ordered Zr1.5Ti1.5Sn in Pm, monoclinic by DFT-r2SCAN -> density of states within about 0.4 eV of the Fermi energy 0.939 states/eV per atom, alloy formation enthalpy from the Pmmn parent compounds Ti3Sn and Zr3Sn 30.59 meV atom⁻¹